First-principles data

Within HSE06 ΔSCF, a Hf atom (bonded to 8 O at 2.00 to 2.73 Å; 2.8 Å from the defect's centre; 2.9 Å into the amorphous HfO2 from the interface) at interstitial H (charge +1; 2.2 Å into the amorphous HfO2 from the interface) in a stack of HfO2/Si(001) stack (remark: atoms' shifts narrowly missed their lab check; one small model of the interface; the frozen core made Hf's shifts 21% too large in test molecules) is found to have a Hf 4f chemical shift from the average binding energy in the bulk-like region of the amorphous HfO2 in the absence of the defect of 0.58 eV.
C adatom layer on the Si-terminated (112) face of tetragonal-phase MoSi2 (1.24 nm² surface supercell) was studied in rev-vdW-DF2 (remark: not checked against measurements; the surface itself rearranges; may be far too high, as forms that rebuild the surface were set aside), where its adlayer formation energy per adsorbate at 7.3/nm², with gaseous CH4 and H2 as reference states equals 2.34 eV and its adlayer formation energy per adsorbate at 8.9/nm², with gaseous CH4 and H2 as reference states equals 2.38 eV.
Within LAK on r2SCAN geometries, an O atom (bonded to 1 In and 2 Ga at 1.84 to 2.12 Å) in amorphous InGaZnO4 (defect-free, quenched sample 3) (remark: such values missed their lab check; a learned potential made the glass) is found to have a ¹⁷O QCC (C_Q) of 5.04 MHz.
Within rev-vdW-DF2, the reaction W(CH3)* → W(CH2)* + H* on W(110) (remark: this method missed its lab check) is found to have an ETS − EIS, with the adsorbed reactant as initial state of 0.39 eV.
Within transition-state theory on rev-vdW-DF2//r2SCAN+rVV10, the reaction N-H* + HfCp(NMe2)3 → N-Hf(C5H5)(NMe2)2* + HNMe2 (HfCp(NMe2)3 = (cyclopentadienyl)tris(dimethylamido)hafnium) at a full inhibitor layer of trichloro(propyl)silane (bound by Si(nPr)Cl3 + H* → SiC3H7Cl2* + HCl; 2.6 per nm²) on amorphous Si3N4 with 4.3 NH2 and 4.3 NH per nm² (1.16 nm² cell, gas at 10 Pa) (remark: not checked against measurements; from a constrained structure, not a true saddle; its edge-sharing tetrahedra may be unusually reactive; one patch of a glass that a learned potential made; the slab has a lower form; with estimated vibrations) is found to have an Ea(from adsorbed state, 250 °C) in the Arrhenius rate law of 3.49 eV, a log10 k_fwd (k_fwd in s⁻¹, adsorbed reactant) at 250 °C of -22.7 and a log10 of the reaction probability at 250 °C of -36.2.
Within harmonic transition-state theory on RPBE//rev-vdW-DF2, MoO(NH2)Cl3* dissociation to MoOCl3* + NH2* on β-Mo2N(001) (Mo/N termination) is found to have a log10 kf(200 °C) in s⁻¹ of 4.2, a log10 kf(300 °C) in s⁻¹ of 5.8, a log10 kf(400 °C) in s⁻¹ of 6.9 and a log10 kb (s⁻¹ per site, unit coverages) at 300 °C of 5.8.
the gas-phase reaction BiI2 → BiI + I was studied in ωB97M-V//PBE0-D3(BJ) (remark: not checked against measurements; spin-orbit coupling is treated only roughly), where its bond dissociation enthalpy at 298 K equals 144.0 kJ/mol, its free energy change ΔG for the reaction at 298 K, 1 bar equals 114 kJ/mol, its free energy change ΔG for the reaction at 500 K, 1 bar equals 92 kJ/mol and its free energy change ΔG for the reaction at 700 K, 1 bar equals 70 kJ/mol.
wurtzite AlN with In on 33.3% of the cation sites ((0001) film at +1% biaxial strain, one quasi-random Al32In16N48 cell, uniform polarization reversal through the layered hexagonal structure) was studied in r²SCAN (remark: not checked against measurements), where its transition-state energy for polarization switching, relative to the initial polar state equals 457.4 meV per formula unit, its ΔE between final and initial polarization states, E_final − E_initial, with dopants kept on their original sites equals -0.1 meV per formula unit and its ½ΔP on switching, c-axis component equals 120.9 μC cm⁻².